First-principles data

crystal & symmetry & case & method & calculated smallest direct gap [eV] \\
\hline
monoclinic ZnTiAs2S8 & C2, monoclinic & ultrathin sheet, 1 layer thick & r2SCAN & 0.695 \\
rhombohedral MgPbSSe(11-20) surface & R3m, rhombohedral & 8.1 Å thick film & PBE & 2.075 \\